- Hg1 Li2 O2 (R-3m, rhombohedral): r2SCAN r2SCAN electronic dielectric constant 3.94
- Pt1 Rb2 S2 (Immm, orthorhombic): r2SCAN r2SCAN electronic dielectric constant 4.98
- KMgAlP2 (I-4m2): r2SCAN r2SCAN electronic dielectric constant 5.74
- cesium dihydrogen arsenate (CsH$_{2}$AsO$_{4}$) (Fdd2, orthorhombic): r2SCAN r2SCAN electronic dielectric constant 2.41
- I2 Lu1 O2 Y1 (P4mm, tetragonal): r2SCAN r2SCAN electronic dielectric constant 4.54
- vacancy-ordered double perovskite rubidium hexabromopalladate (Fm-3m, cubic): r2SCAN r2SCAN electronic dielectric constant 4.96
- trisodium phosphate (Na$_{3}$PO$_{4}$) (Pmn2$_{1}$, orthorhombic): r2SCAN r2SCAN electronic dielectric constant 2.17
- Ba5In4Te4S7 (Imm2): r2SCAN r2SCAN electronic dielectric constant 5.90